An ordered monolayer of the silanetriol C2H8O3Si (O-H* + R-Si(OH)3 → O-Si(OH)2R* + H2O, R = ethyl) on α-cristobalite SiO2(101) (4.9 single silanols/nm²) (Γ = 4.9 molecules nm⁻², 2/cell) was studied in r2SCAN+rVV10 on rev-vdW-DF2 geometries (remark: not checked against measurements; the silanes aren't cross-linked), where its reaction energy per molecule (from the uncoated surface and the gas, negative if favourable) equals -0.85 eV.

the gas-phase dissociation Nb(NtBu)Br → Nb(NtBu) + Br was studied in ωB97M-V//ωB97X-D3(BJ) (remark: not checked against measurements), where its bond dissociation energy at 0 K equals 4.09 eV.